First-principles data

| Crystal | Symmetry | System | Functional | Remark | Result |
|---|---|---|---|---|---|
| TiVFeCo(110) | F-43m | thickness t = 4.1 Å | PBEsol+SOC | doubtful | near-Fermi-level density of states (DOS, window half-width ≈ 0.2 eV) 1.131 states/eV per atom; largest single-site spin moment (m_max) 0.612 μB; maximum absolute site-resolved orbital moment m_orb 0.023 μB |
| CdO | Fm-3m | - | DFT-LDA | - | near-Fermi-level density of states (DOS, window half-width ≈ 0.2 eV) 0.254 states/eV per atom; average Fermi velocity 2.278 10⁵ m/s |